{"formula": "orthorhombic Ca2CeIr", "sg": "Cmcm, orthorhombic", "xc": "HSE03", "calculated band gap Eg [eV]": 0.0}
{"formula": "trigonal Sn3Si4C5", "sg": "P3m1, trigonal", "xc": "DFT-PBEsol", "calculated band gap Eg [eV]": 0.0}